Simulation summary

compound  space group  case  functional  remark  energy of CO2's fragments side by side in RPBE [eV]
cubic antiperovskite Ni$_3$ZnN  -  (100) surface  RPBE  on the NiZn side of (100), C next to Ni, O to Ni and Zn  -0.12
D023 MnPd$_3$  No. 139  (114) surface  RPBE  on (114), C next to Pd, O to Mn and Pd  0.24
TbNiIrAs2  P4/nmm  (112) surface  RPBE  on (112), C next to Ir, O to Ni and Tb  -0.19
monoclinic LiV$_6$Cu$_7$  No. 12  (001) surface  RPBE  on (001), C next to Cu, O to Cu and Li  0.45
orthorhombic NiZn$_2$  No. 35  (001) surface  RPBE  on the Ni side of (001), C next to Ni, O to Zn  0.00
tetragonal TbNiRhAs$_2$  No. 129  (112) surface  RPBE  on (112), C next to Rh, O to Ni and Tb  0.01